Simulation summary

Zr5TiN6 in C2/m
functional: GGA-PBEsol
lattice parameter a: 10.07 Å
b lattice parameter: 4.513 Å
unit cell dimension c: 6.373 Å
ρ: 7.108 g cm⁻³
⟨d_NN⟩: 2.224 Å
β angle of the conventional unit cell: 108.4 degrees

stannite-type silver zinc tin sulfide
functional: GGA-PBEsol
lattice parameter a: 5.473 Å
unit cell dimension c: 11.88 Å
ρ: 4.927 g cm⁻³
⟨d_NN⟩: 2.392 Å
d_min(Zn–first shell): 2.342 Å
d_max from Zn to its first coordination shell: 2.342 Å
lab value: a = 5.786, c = 10.829 Å (pirquitasite, stannite type); Ag2ZnSnS4 (pirquitasite, I-4): density 4.822 g/cm³ (X-ray density, natural mineral)

In2AlPAs2 in P3m1
functional: GGA-PBEsol
lattice parameter a: 4.158 Å
unit cell dimension c: 10.19 Å
ρ: 4.760 g cm⁻³
⟨d_NN⟩: 2.505 Å

Cs2LiAsI6 in P4/mmm
functional: GGA-PBEsol
lattice parameter a: 5.704 Å
unit cell dimension c: 11.96 Å
ρ: 4.734 g cm⁻³
⟨d_NN⟩: 3.048 Å
d_min(Li–first shell): 2.852 Å
d_max from Li to its first coordination shell: 3.162 Å

Pt2GeSi in Pmc21, +0.75% uniaxial deformation along [010]
functional: DFT-LDA
lattice parameter a: 3.606 Å
b lattice parameter: 12.01 Å
unit cell dimension c: 5.634 Å
ρ: 13.36 g cm⁻³
⟨d_NN⟩: 2.432 Å
d_min(Si–first shell): 2.399 Å

PdAu4 in C2/m
functional: GGA-PBEsol
lattice parameter a: 9.431 Å
b lattice parameter: 2.906 Å
unit cell dimension c: 6.954 Å
ρ: 18.05 g cm⁻³
⟨d_NN⟩: 2.820 Å
β angle of the conventional unit cell: 120.3 degrees

InBAl2As4 in Pm, -1.6% uniaxial deformation along [100]
functional: DFT-LDA
lattice parameter a: 5.491 Å
b lattice parameter: 3.873 Å
unit cell dimension c: 7.822 Å
ρ: 4.784 g cm⁻³
⟨d_NN⟩: 2.275 Å
d_min(In–first shell): 2.546 Å

Ca6SiGeO2 in Imm2
functional: GGA-PBE
lattice parameter a: 6.687 Å
b lattice parameter: 9.460 Å
unit cell dimension c: 6.717 Å
ρ: 2.917 g cm⁻³
⟨d_NN⟩: 2.519 Å